First-principles data

formula	space group	case	functional	remark	result
B5P3Sb2	R3m	+3% biaxial strain in the (0001) plane, other dimensions held	PBEsol	-	lowest optical phonon at the zone centre (negative if imaginary) 79.85 cm⁻¹
MgZrRu4	F-43m	-	PBEsol	-	density of states within about 0.2 eV of the Fermi level 1.147 states/eV per atom; shear modulus (Hill average) 49.57 GPa; Young's modulus (Hill average) 138.1 GPa; elastic constant C11 249.5 GPa; elastic constant C12 197.5 GPa; elastic constant C44 76.23 GPa
BaPtPb₃	I4mm	-	optB88-vdW	-	calculated band gap 0.00 eV
TaV₄W	F-43m	-	HSE06	-	Poisson's ratio (Hill average) 0.324; longitudinal speed of sound in a polycrystal 5.881 km/s; transverse speed of sound in a polycrystal 3.002 km/s; elastic Debye temperature 412.6 K
RuRh₂	P-3m1	-	PBEsol	-	resistivity at 300 K 6.5 μΩ cm
MgCuO2	Cmme	-	PBEsol	-	lowest optical phonon at the zone centre (negative if imaginary) 135.9 cm⁻¹
Si2Cl	R-3m	-	r²SCAN+rVV10	without LO-TO splitting	top optical phonon 587 cm⁻¹
Al₃Sb₂As	Cm	-	r2SCAN	-	volume 27.2 Å³ per atom
TaNbMn	Imma	-	MACE-MPA-0 (machine-learned potential)	without LO-TO splitting	top optical phonon 327 cm⁻¹
FeGaGe	F-43m	-	HSEsol	-	calculated band gap 0.00 eV
Ba2SrIn2P4	C2/m	-	HSE06	-	highest zone-centre vibration of the computed cell 316.1 cm⁻¹
Mg₂SeBr₂	P-3m1	-	rev-vdW-DF2	-	energy of formation -1.59 eV per atom
SrAgO₂	C2/m	-	PBEsol	-	volume 15.1 Å³ per atom
Mn₂InGa	P4/mmm	-	SCAN+rVV10	doubtful	energy of formation -0.06 eV per atom
Sn3Pb5	P-43m	-	r2SCAN	-	lowest optical phonon at the zone centre (negative if imaginary) 11.46 cm⁻¹
Co3Si	Pm-3m	+0.75% biaxial strain in the (111) plane	HSE06	-	density of states within about 0.2 eV of the Fermi level 0.274 states/eV per atom; spin polarisation near the Fermi level -5.15 %; largest spin moment on one atom 1.776 μB; energy relative to the unstrained cell 1.582 meV/atom; mean in-plane stress, positive in tension 2.836 GPa